Compound  Symmetry  System  Method  Remark  Separation of the cobalt–tin neighbours most extended by the load when sheared to 0% strain [angstrom]  Separation of the cobalt–tin neighbours most extended by the load when sheared to 1.4% strain [angstrom]  Separation of the cobalt–tin neighbours most extended by the load when sheared to 3.5% strain [angstrom]  Separation of the cobalt–tin neighbours most extended by the load when sheared to 7% strain [angstrom]  Separation of the cobalt–tin neighbours most extended by the load when sheared to 10.5% strain [angstrom]  Separation of the cobalt–tin neighbours most extended by the load when sheared to 14% strain [angstrom]
CoSn  No. 191  CoSn-type phase, under pure shear stress on (0001) along [$\bar{1}$2$\bar{1}$0]  DFT-r2SCAN  run without spin, though a magnetic state lies lower at the highest stress  2.581  2.597  2.621  2.665  2.714  2.766